{"formula": "monoclinic GaAl₄BP₆", "sg": "#8", "case": "+1% uniaxial strain along [010]", "xc": "MACE-MPA-0 (machine-learned potential)", "cell volume per atom [Å^3/atom]": 19.4}
{"formula": "rhombohedral In₅GaAlN₇", "sg": "#160", "case": "-1.5% uniaxial strain along [0001], other dimensions held", "xc": "HSE", "calculated E_g [eV]": 1.79}
{"formula": "Si3As4", "sg": "P-43m", "case": "-4.5% uniaxial strain along [111]", "xc": "BLYP", "calculated min. direct gap [eV]": 0.584}
{"formula": "Y2Pt2Ga3", "sg": "C2/m", "case": "on the lattice of Y2Ni2Ga3", "xc": "GGA-PBEsol", "DOS near E_F (about ±0.2 eV) [states/eV per atom]": 0.640}